Task: estimate the GGA-PBE result for tetragonal Hf₃Ir₂Pt₁₃Sn₂ (space group P4/mmm, #123).
Answer: formation enthalpy -0.76 eV atom⁻¹

Task: estimate the GGA-PBE result for cubic Na₂SO₄ (space group Fd3̄m, #227).
Answer: volumetric mass density 2.85 g/cc, decomposition energy (negative if stable) 119 meV/atom and cohesive energy per atom 4.21 eV atom⁻¹
When Na2SO4 (Fddd) is measured, the cohesive energy is 2877.2 kJ/mol (enthalpy of atomisation at 298 K). When Na2SO4 (thenardite, Fddd) is measured, the density is 2.67 g/cm³ (specific gravity).

Q: What does r2SCAN+rVV10 give for MgSiTe3 (space group C2/m)?
A: The formation enthalpy is -0.40 eV atom⁻¹.

Task: estimate the r²SCAN result for monoclinic Li₃ScIrO₆ (space group C2, #5).
Answer: formation enthalpy -2.04 eV atom⁻¹

Q: What does r2SCAN+U give for BaSrCrF6 (space group Pmmm)?
A: The atomic volume is 20.7 Å³ per atom.

Task: estimate the r²SCAN result for monoclinic LiCuMnSe₂ (space group P2/m, #10).
Answer: current spin polarization along the optimal direction 0.0 %, largest altermagnetic splitting between spin-up and spin-down bands 0.00 eV and average altermagnetic spin splitting 0.000 eV

Task: estimate the r²SCAN result for hexagonal BaFe₂O₄ (space group P6₃22, #182).
Answer: magnetic moment 0.00 μB/atom

Task: estimate the r²SCAN result for MgIn2Se4 (space group C2/m).
Answer: formation enthalpy -0.93 eV atom⁻¹

Q: What does r²SCAN give for monoclinic CuAu₂RhO₄ (space group P2/m, #10)?
A: The volumetric mass density is 10.52 g/cc, the decomposition energy (negative if stable) is 39 meV/atom and the density of states at the Fermi level is 0.74 per eV per atom.

Task: estimate the GGA-PBE result for monoclinic Ba₂GeSe₄ (space group P2₁/m, #11).
Answer: volumetric mass density 4.93 g/cc, decomposition energy (negative if stable) 37 meV/atom and cohesive energy per atom 3.91 eV atom⁻¹

Q: What does r2SCAN+rVV10 give for rhombohedral CuNbCl₆ (space group R3, #146)?
A: The magnetic moment is 0.00 μB/atom.

Task: estimate the r2SCAN+rVV10 result for 4H-CdI₂ (space group P6₃mc, #186).
Answer: magnetic moment 0.00 μB/atom

Task: estimate the r2SCAN+U result for TmNiO3 (space group P21/c).
Answer: formation enthalpy -2.58 eV atom⁻¹

Task: estimate the r2SCAN+rVV10 result for orthorhombic BaNd₂NiO₅ (space group Immm, #71).
Answer: incompressibility 137 GPa

Task: estimate the r2SCAN+rVV10 result for monoclinic Zr₅S₉F₂ (space group C2/m, #12).
Answer: atomic volume 23.4 Å³ per atom

Q: What does r2SCAN+rVV10 give for tetragonal KBrF (space group I4/mmm, #139)?
A: The magnetic moment is 0.00 μB/atom.

Task: estimate the HSE result for CoMoO(PO4) (space group C2/c).
Answer: largest site-resolved magnetic moment 2.55 Bohr magnetons, volume magnetization μ0M 0.00 T and energy of the lowest non-ferromagnetic order relative to the ferromagnetic state -50 meV per magnetic atom

Q: What does r²SCAN give for tetragonal K₂TiP₂ (space group I4̄2d, #122)?
A: The formation enthalpy is -0.70 eV atom⁻¹.

Q: What does the Wannier-Mott model (on r2SCAN's masses and permittivity) give for tetragonal Ra₂TeF₂ (space group I4/mmm, #139)?
A: The exciton binding energy Eb (Wannier–Mott model) is 0.306 eV and the Wannier-Mott exciton radius is 5.8 Å.

Q: What does r²SCAN give for monoclinic LuHfTaO₆ (space group P2/c, #13)?
A: The volumetric mass density is 9.41 g/cc.

Task: estimate the r2SCAN+U result for elpasolite Rb₂NaNiF₆.
Answer: formation enthalpy -2.66 eV atom⁻¹

Task: estimate the r2SCAN+rVV10 result for NaBa2Ta3O10 (space group I-4m2).
Answer: modulus of rigidity 50.3 GPa and Young modulus 130 GPa

Task: estimate the the Bethe-Salpeter equation (on r2SCAN's bands, from HSE06's gap) result for monoclinic Be₃HCl₅ (space group Cc, #9) (gap: HSE06).
Answer: energy of the lowest optically active exciton (with Eg from HSE06) 6.47 eV

Q: What does r2SCAN+rVV10 give for h-MgO?
A: The volumetric mass density is 3.06 g/cc, the decomposition energy (negative if stable) is 77 meV/atom and the cohesive energy per atom is 5.28 eV atom⁻¹.
As measured, MgO (Fm-3m) has a cohesive energy of 5.182 eV per atom (enthalpy of atomization). As measured, MgO (periclase, Fm-3m) has a density of 3.58 g/cm³ (298 K).

Q: What does r²SCAN give for rock-salt LaO (space group Fm3̄m, #225)?
A: The formation enthalpy is -3.06 eV atom⁻¹.

Task: estimate the PBEsol, harmonic result for monoclinic K₂ZrO₃ (space group C2/m, #12).
Answer: minimum PBEsol ω_opt at Γ (< 0 if imaginary) 58 cm-1, ω_max(Γ) (PBEsol, no NAC) 586 cm-1, lowest cell-doubling zone-boundary phonon frequency from PBEsol (imaginary frequencies given as negative) 50 cm-1, PBEsol frequency of the most unstable phonon mode (negative, or 0 if no mode is unstable) 0 cm-1, maximum phonon frequency (PBEsol) 591 cm-1 and centroid of the PBEsol phonon density of states 274 cm-1

Task: estimate the HSE result for monoclinic AlAsTe₃ (space group P2₁/m, #11).
Answer: computed band-gap energy 1.00 eV

Q: What does r²SCAN give for Na2LiVO4 (space group I-42m)?
A: The magnetic moment is 0.00 μB/atom.

Q: What does r²SCAN give for tetragonal La₂EuS₄ (space group I4̄2d, #122)?
A: The modulus of rigidity is 38 GPa and the Young modulus is 96 GPa.

Q: What does r2SCAN+rVV10 give for tetragonal ZrSiSe (space group P4/nmm, #129)?
A: The magnetic moment is 0.00 μB/atom.

Q: What does r2SCAN+U give for Ag3NiF6 (space group Pmma)?
A: The volumetric mass density is 5.79 g/cc and the decomposition energy (negative if stable) is 88 meV/atom.

Q: What does HSE give for rhombohedral BiSbTeSe₂ (space group R3̄m, #166)?
A: The computed band-gap energy is 0.09 eV.
As measured, BiSbTeSe2 (phase not stated) has a band gap of 0.3 eV (single crystal, approximate, bulk gap of topological insulator).